Computed values

Pr-site Tm in aragonite-type praseodymium borate was studied in r²SCAN with HSE06 band edges (remark: 4f levels left out), where its E(+/0) - E_VBM equals 0.84 eV and its E_CBM - E(+/0) equals 5.50 eV.